{"compound": "ordered Sc0.75In0.25N", "space_group": "Pm-3m, no. 221", "system": "at p = 7.5 GPa", "method": "r²SCAN", "cell parameter a [Å]": 4.502, "volumetric mass density [g/cm³]": 5.564, "avg. NN distance rNN [Å]": 2.251, "shortest Sc–X distance (X in the first shell) [Å]": 2.251, "distance from scandium to the furthest atom in its first coordination sphere [Å]": 2.251, "relative change in volume ΔV/V0 [%]": -3.371}